Calculated properties

Pb3ZrTi2O9 (Pmm2), (100) surface, ending in ZrTi2O6 over Pb3O3, from the bulk band edges | HSE06 | CBM depth below vacuum: 2.32 eV